Computed values

With r²SCAN+rVV10, we obtain for K2Pa2S5 in #64 a band center ε_3p − E_VBM of occupied S states of -3.74 eV. Calculations on Cu2ZnTeO6 in C2/c with r²SCAN+U yield a minimum copper–oxygen bond distance d_min of 1.89 Å, a minimum tellurium–oxygen bond distance d_min of 1.91 Å and a minimum zinc–oxygen bond distance d_min of 1.93 Å.